Simulation summary

PBEsol+DMFT gives tetragonal Ir₂PtCo₃ (space group P4/mmm) a long-time d-shell moment in the paramagnet (maximum over sites) of 0.618 μ_B, a largest instantaneous d-shell magnetic moment of 1.598 μ_B and a ratio of the quasiparticle effective mass to the band mass of 1.723. DFT-r2SCAN gives a neutral Cu vacancy (site 3 of 3) in CaCu12 (space group C2/m) (26-atom cell) a mean outward displacement of first-shell atoms from the defect site of 0.007 Å and a maximum displacement of a host atom from its unrelaxed position of 0.129 Å. DFT-PBEsol gives orthorhombic MgPt₄Ni₃Pd (space group Fmm2) a density of electronic states g(E) within roughly 0.4 eV on either side of the Fermi level of 1.310 states/eV per atom, a spin polarisation in the vicinity of the Fermi level of -20.81 %, a G_Hill of 86.45 GPa, a VRH Young's modulus of 227.7 GPa, a highest zone-center phonon frequency of the computed cell of 353.7 cm⁻¹ and a maximum local spin moment of 0.430 μ_B. HISS gives cubic LaAg₅ (space group F4̄3m) a density of electronic states g(E) within roughly 0.4 eV on either side of the Fermi level of 0.421 states/eV per atom. HISS predicts that cubic Mg₃AuN (space group Pm3̄m) has a density of electronic states g(E) within roughly 0.4 eV on either side of the Fermi level of 0.258 states/eV per atom. DFT-PBEsol predicts that triclinic Li₂Si₃GeAs₆ (space group P1) has a G_Hill of 24.11 GPa, a VRH Young's modulus of 62.64 GPa, a highest zone-center phonon frequency of the computed cell of 427.4 cm⁻¹, an excess enthalpy over a mechanical mixture of Imm2 LiGe₂As₃ and Imm2 LiSi₂As₃ of -0.127 meV/atom, a ν_VRH of 0.299 and an aggregate compressional wave velocity V_P of 4.609 km/s. DFT-HSE06 predicts that the tetragonal FePtCu₂(100) surface (space group I4̄m2) (7.4 Å thick film) has a density of electronic states g(E) within roughly 0.2 eV on either side of the Fermi level of 0.259 states/eV per atom, a spin polarisation in the vicinity of the Fermi level of -8.53 % and a maximum local spin moment of 3.530 μ_B. DFT-r2SCAN gives the (001) surface of La2IrRhB2N2 (space group P-4m2) (22.5 Å film) a work function of 1.8 eV. HSEsol predicts that a Pb_In center in hexagonal ScZrIn (space group P6₃/mmc) (1/12 substitution) (remark: doubtful: the cells may differ in a second way, such as a distortion that only some of them made, so their differences needn't come from the stated change) has a density of electronic states g(E) within roughly 0.4 eV on either side of the Fermi level of 0.782 states/eV per atom. DFT-r2SCAN gives the tetragonal NiBi₄(100) surface (space group P4/nbm) (9.7 Å thick film) a work function of 3.7 eV. MS0 gives tetragonal ThNAt (space group P4/nmm) (remark: doubtful: it includes the strain energy of another functional's geometry) a ΔE_f of -1.8 eV atom⁻¹. DFT-r2SCAN gives a V_Li⁰ center (9-fold site) in trigonal Li₁₄P₂N₆O₃ (space group P3̄) (25-atom supercell) a mean outward displacement of first-shell atoms from the defect site of -0.063 Å and a maximum displacement of a host atom from its unrelaxed position of 0.350 Å. DFT-PBEsol gives orthorhombic ZnInNO (space group Pmc2₁) a ΔE_f of -0.7 eV atom⁻¹. DFT-r2SCAN gives orthorhombic Ba₄GaO (space group Pmn2₁) a density of electronic states g(E) within roughly 0.4 eV on either side of the Fermi level of 0.880 states/eV per atom. MS0 predicts that the tetragonal SnS₂(110) surface (space group I4̄2d) (6.1 Å thick film) has a conduction band minimum below the vacuum level of 5.3 eV. In experiments on SnS2 (P-3m1), the electron affinity is 4.16 eV (single crystal, 300 K, slight surface contamination, possible band bending, XPS and IPES). DFT-HSE06 gives a neutral S-on-Hg antisite (site 2 of 3) in MgCdHg6S8 (space group P-42m) (32-atom cell) a calculated largest gap near E_F of 1.155 eV and a calculated energy of the lowest unoccupied state relative to the highest occupied state of 1.155 eV.